DFT results

## Ge6SeS5 (Cm)
rVV10 results
remark: doubtful: it relaxed to a cell whose proportions differ from the given one's by over 8%
formation energy: -0.36 eV/atom

## In5P2As2Sb (Imm2)
PET-OMAD-S (machine-learned potential) results
formation energy: -0.16 eV/atom

## Ba2Au3Ga (Pmm2)
r2SCAN meta-GGA results
formation energy: -0.75 eV/atom

## In2Ga2S3Se (P3m1)
rVV10 results
formation energy: -0.61 eV/atom

## CoRh2Pt (I-4m2)
MS0 results
formation energy: -0.04 eV/atom

## GeHfO3 (R3m)
LAK results
formation energy: -2.78 eV/atom

## KInS2 (P3m1)
r2SCAN meta-GGA results
formation energy: -1.02 eV/atom

## Pb5C2Ge3 (Cm)
r2SCAN meta-GGA results
formation energy: 0.77 eV/atom

## Mg2IrPtCu4 (I4/mmm)
DFT-LDA results
remark: doubtful: it includes the strain energy of another functional's geometry
formation energy: -0.23 eV/atom

## BiAlF6 (R-3)
DFT (PBEsol) results
formation energy: -2.96 eV/atom

## Ba3SrCa2F6 (C2/m)
BLYP results
formation energy: -3.21 eV/atom

## ScTi (P-6m2), 3 + 3 superlattice
DFT (PBEsol) results
formation energy: 0.07 eV/atom

## NbNi (Pmma)
DFT-LDA results
formation energy: -0.18 eV/atom
observed: NbNi (phase not stated): formation enthalpy = -45.2 kJ/mol, or -0.234 eV/atom

## HfPt (P2_1/m)
r2SCAN+SOC results
remark: doubtful: it includes the strain energy of another functional's geometry
formation energy: -1.22 eV/atom
observed: HfPt (phase not stated): formation enthalpy = -226.7 kJ/mol (crystal structure not reported)

## Hf2PdAg (P4/mmm)
rev-vdW-DF2 results
formation energy: -0.33 eV/atom

## Cs2FCl (R-3m)
r2SCAN meta-GGA results
formation energy: -2.53 eV/atom